Simulation summary

When Al3Ir3Zr2HfMg3 [Imm2] is calculated with PBEsol, the incompressibility is 152 GPa. We ran PBEsol on Al5P2As2Sb [Imm2] and found that its incompressibility is 73 GPa. We ran PBEsol on VZrSb [I4/mmm] and found that its incompressibility is 138 GPa. We ran PBEsol on CaCs2O2 [P-3m1] and found that its incompressibility is 20 GPa. We ran MACE-MPA-0 (machine-learned potential) on Y6InSnC2 [Fm-3m] and found that its incompressibility is 82 GPa. When Zr2BaAs2 [I4/mmm] is calculated with HSE06, the incompressibility is 51 GPa. When Al6Zr2Y [P6/mmm] is calculated with HSE06, the incompressibility is 103 GPa. When SrLaAgS3 [C2/m] is calculated with PET-OMAD-S (machine-learned potential), the incompressibility is 49 GPa. We ran PBEsol on Al3Au2Sr [P6/mmm] and found that its incompressibility is 89 GPa. When Lu2Sc3In2N7 [R3m] is calculated with PBEsol, the incompressibility is 195 GPa. We ran PBEsol on ordered Ta0.5Nb0.5W5 [P-1] and found that its incompressibility is 300 GPa. We ran PBEsol on NiNbGe [P-62m] and found that its incompressibility is 204 GPa. When ordered HgSe0.4Te0.6 [R3m] is calculated with Stillinger-Weber (force field), the incompressibility is 46 GPa. We ran PBEsol on ordered Ba0.5Ca0.5Eu2 [P4/mmm] and found that its incompressibility is 15 GPa. When W4Pt [R-3m] is calculated with PBEsol, the incompressibility is 307 GPa. When MgNi2Zn3 [P6/mmm] is calculated with PET-OMat-S (machine-learned potential), the incompressibility is 98 GPa. When otavite (cadmium(II) carbonate) [R-3c] (pressurized to 3 GPa) is calculated with PBEsol, the incompressibility is 118 GPa. Experiment gives CdCO3 (R-3c) at ambient pressure a bulk modulus of 97 GPa. When GePb2Si2C4Sn [P1] is calculated with PET-OMAD-S (machine-learned potential), the incompressibility is 118 GPa. When Hg2Zn2STe2Se [Pm] is calculated with Stillinger-Weber (force field), the incompressibility is 62 GPa. When Pb4CGe3 [Amm2] is calculated with HSE06, the incompressibility is 27 GPa. We ran PET-OMat-S (machine-learned potential) on Ba2Ti3MnAs4O2 [Fmmm] and found that its incompressibility is 61 GPa. We ran PET-OMAD-S (machine-learned potential) on W2VHf [F-43m] and found that its incompressibility is 198 GPa. We ran PBEsol on Ga3La2Ba [P4/mmm] and found that its incompressibility is 45 GPa. We ran PET-OMat-S (machine-learned potential) on BaAs2 [C2/c] and found that its incompressibility is 36 GPa.